Simulation summary

RhTa [#51], on the lattice of MoRh by PET-OMAD-S (machine-learned potential) (remark: without LO-TO splitting) -> highest zone-center phonon frequency 261 cm-1
In5N3Sb2 [#166], on the lattice of In5N3As2 by r²SCAN (remark: without LO-TO splitting) -> highest zone-center phonon frequency 454 cm-1
AgCuSc2 [#123] by PBEsol (remark: without LO-TO splitting) -> highest zone-center phonon frequency 232 cm-1
AcN4PZn2 [#121], +1.5% biaxial strain in the (100) plane by PBEsol (remark: without LO-TO splitting) -> highest zone-center phonon frequency 831 cm-1
CdSiN2 [I-42d], at 8 GPa by PBEsol (remark: without LO-TO splitting) -> highest zone-center phonon frequency 939 cm-1
V2Mn3Al [Cmmm], -0.8% uniaxial strain along [100] by PET-OMat-S (machine-learned potential) (remark: without LO-TO splitting) -> highest zone-center phonon frequency 410 cm-1
S3Se3WZr2 [#156] by rVV10 (remark: without LO-TO splitting) -> highest zone-center phonon frequency 327 cm-1
cubic calcium metagermanate perovskite by HSE06 (remark: without LO-TO splitting) -> highest zone-center phonon frequency 714 cm-1